formula	space group	functional	remark	result	measured
tungsten germanide WGe2	I4/mmm	DFT-r2SCAN	-	maximum phonon wavenumber 279 cm-1; mean vibrational frequency 175 cm-1; Debye temperature from the first moment of the phonon density of states 335 K; maximum phonon gap 0 cm-1; zero-point vibrational energy 32.5 meV/atom; specific heat capacity at constant volume c_V (T = 298 K) 0.213 J g⁻¹ K⁻¹	-
NaScP2S6	Fdd2	DFT-r2SCAN	-	maximum phonon wavenumber 615 cm-1; mean vibrational frequency 262 cm-1; Debye temperature from the first moment of the phonon density of states 502 K; maximum phonon gap 101 cm-1; zero-point vibrational energy 48.7 meV/atom; specific heat capacity at constant volume c_V (T = 298 K) 0.658 J g⁻¹ K⁻¹	-
cesium nickel bromide CsNiBr3	P63/mmc	r²SCAN+U+rVV10	-	maximum phonon wavenumber 221 cm-1; mean vibrational frequency 105 cm-1; Debye temperature from the first moment of the phonon density of states 202 K; maximum phonon gap 18 cm-1; zero-point vibrational energy 19.6 meV/atom; specific heat capacity at constant volume c_V (T = 298 K) 0.282 J g⁻¹ K⁻¹	-
RbVO(PO4)	P212121	r²SCAN+U	-	maximum phonon wavenumber 1165 cm-1; highest longitudinal-optic mode frequency at the Brillouin zone centre 1164 cm-1; mean vibrational frequency 440 cm-1; Debye temperature from the first moment of the phonon density of states 844 K; maximum phonon gap 283 cm-1; zero-point vibrational energy 81.8 meV/atom	-
niobium cobalt carbide Nb4Co2C	Fd-3m	DFT-r2SCAN	-	maximum phonon wavenumber 654 cm-1; mean vibrational frequency 242 cm-1; Debye temperature from the first moment of the phonon density of states 463 K; maximum phonon gap 293 cm-1; zero-point vibrational energy 44.9 meV/atom; specific heat capacity at constant volume c_V (T = 298 K) 0.304 J g⁻¹ K⁻¹	-
Cs2AlP3O10	P21/c	DFT-r2SCAN	-	maximum phonon wavenumber 1296 cm-1; highest longitudinal-optic mode frequency at the Brillouin zone centre 1296 cm-1; mean vibrational frequency 484 cm-1; Debye temperature from the first moment of the phonon density of states 928 K; maximum phonon gap 119 cm-1; zero-point vibrational energy 90.0 meV/atom	-
A15 Ta3Sb	-	DFT-r2SCAN	-	maximum phonon wavenumber 227 cm-1; mean vibrational frequency 142 cm-1; Debye temperature from the first moment of the phonon density of states 273 K; maximum phonon gap 0 cm-1; zero-point vibrational energy 26.4 meV/atom; specific heat capacity at constant volume c_V (T = 298 K) 0.144 J g⁻¹ K⁻¹	-
KLaS2	R-3m	r²SCAN+rVV10	-	maximum phonon wavenumber 294 cm-1; highest longitudinal-optic mode frequency at the Brillouin zone centre 294 cm-1; mean vibrational frequency 158 cm-1; Debye temperature from the first moment of the phonon density of states 303 K; maximum phonon gap 0 cm-1; zero-point vibrational energy 29.4 meV/atom	-
strontium ruthenium fluoride SrRuF6	P-1	DFT-r2SCAN	-	maximum phonon wavenumber 673 cm-1; highest longitudinal-optic mode frequency at the Brillouin zone centre 672 cm-1; mean vibrational frequency 278 cm-1; Debye temperature from the first moment of the phonon density of states 533 K; maximum phonon gap 148 cm-1; zero-point vibrational energy 51.7 meV/atom	-
titanium oxide Ti3O5	C2/m	r²SCAN+U	-	maximum phonon wavenumber 817 cm-1; highest longitudinal-optic mode frequency at the Brillouin zone centre 817 cm-1; mean vibrational frequency 380 cm-1; Debye temperature from the first moment of the phonon density of states 728 K; maximum phonon gap 0 cm-1; zero-point vibrational energy 70.6 meV/atom	-
PbIBr	Pnma	r²SCAN+rVV10	-	maximum phonon wavenumber 145 cm-1; highest longitudinal-optic mode frequency at the Brillouin zone centre 145 cm-1; mean vibrational frequency 74 cm-1; Debye temperature from the first moment of the phonon density of states 142 K; maximum phonon gap 0 cm-1; zero-point vibrational energy 13.8 meV/atom	-
strontium tantalum oxide Sr5Ta5O17	Pnnm	DFT-r2SCAN	has imaginary modes; may be too low, without LO-TO splitting	maximum phonon wavenumber 884 cm-1	-
CuZn(OH)3Cl	P21/m	r²SCAN+rVV10	-	maximum phonon wavenumber 3700 cm-1; highest longitudinal-optic mode frequency at the Brillouin zone centre 3700 cm-1; mean vibrational frequency 759 cm-1; Debye temperature from the first moment of the phonon density of states 1456 K; maximum phonon gap 2712 cm-1; zero-point vibrational energy 141.2 meV/atom	-
alpha-Dy2S3	-	DFT-r2SCAN	-	maximum phonon wavenumber 350 cm-1; mean vibrational frequency 187 cm-1; Debye temperature from the first moment of the phonon density of states 358 K; maximum phonon gap 11 cm-1; zero-point vibrational energy 34.7 meV/atom; specific heat capacity at constant volume c_V (T = 298 K) 0.274 J g⁻¹ K⁻¹	Debye temperature 370 K (α)
strontium zinc oxide Sr2ZnO3	C2/c	DFT-r2SCAN	-	maximum phonon wavenumber 668 cm-1; highest longitudinal-optic mode frequency at the Brillouin zone centre 668 cm-1; mean vibrational frequency 254 cm-1; Debye temperature from the first moment of the phonon density of states 488 K; maximum phonon gap 67 cm-1; zero-point vibrational energy 47.3 meV/atom	-
BaFe(SO4)2	P-1	r²SCAN+U	-	maximum phonon wavenumber 1227 cm-1; highest longitudinal-optic mode frequency at the Brillouin zone centre 1219 cm-1; mean vibrational frequency 472 cm-1; Debye temperature from the first moment of the phonon density of states 906 K; maximum phonon gap 351 cm-1; zero-point vibrational energy 87.9 meV/atom	-
YBi2FeO6	R3	r²SCAN+U	-	maximum phonon wavenumber 635 cm-1; mean vibrational frequency 280 cm-1; Debye temperature from the first moment of the phonon density of states 538 K; maximum phonon gap 25 cm-1; zero-point vibrational energy 52.1 meV/atom; specific heat capacity at constant volume c_V (T = 298 K) 0.317 J g⁻¹ K⁻¹	-
Zn(AsF6)F	Imma	DFT-r2SCAN	-	maximum phonon wavenumber 795 cm-1; highest longitudinal-optic mode frequency at the Brillouin zone centre 795 cm-1; mean vibrational frequency 325 cm-1; Debye temperature from the first moment of the phonon density of states 624 K; maximum phonon gap 62 cm-1; zero-point vibrational energy 60.5 meV/atom	-
silver sulfide Ag2S	Cmcm	DFT-r2SCAN	-	maximum phonon wavenumber 310 cm-1; highest longitudinal-optic mode frequency at the Brillouin zone centre 302 cm-1; mean vibrational frequency 124 cm-1; Debye temperature from the first moment of the phonon density of states 239 K; maximum phonon gap 88 cm-1; zero-point vibrational energy 23.1 meV/atom	Ag2S (α, monoclinic, P21/c): Debye temperature 70 K
β-Li3PO4	-	DFT-r2SCAN	-	maximum phonon wavenumber 1138 cm-1; highest longitudinal-optic mode frequency at the Brillouin zone centre 1138 cm-1; mean vibrational frequency 499 cm-1; Debye temperature from the first moment of the phonon density of states 957 K; maximum phonon gap 271 cm-1; zero-point vibrational energy 92.7 meV/atom	-
Ba5Cd2Sb4O2	C2/m	r²SCAN+rVV10	has imaginary modes; may be too low, without LO-TO splitting	maximum phonon wavenumber 331 cm-1	-
blossite (Cu2V2O7)	-	DFT-r2SCAN	-	maximum phonon wavenumber 992 cm-1; highest longitudinal-optic mode frequency at the Brillouin zone centre 992 cm-1; mean vibrational frequency 382 cm-1; Debye temperature from the first moment of the phonon density of states 733 K; maximum phonon gap 127 cm-1; zero-point vibrational energy 71.1 meV/atom	-
GeTa2O6	Cc	DFT-r2SCAN	-	maximum phonon wavenumber 959 cm-1; highest longitudinal-optic mode frequency at the Brillouin zone centre 944 cm-1; mean vibrational frequency 357 cm-1; Debye temperature from the first moment of the phonon density of states 684 K; maximum phonon gap 0 cm-1; zero-point vibrational energy 66.3 meV/atom	-
manganese chromium titanium oxide MnCrTiO6	P42nm	r²SCAN+U	has imaginary modes; may be too low, without LO-TO splitting	maximum phonon wavenumber 808 cm-1	-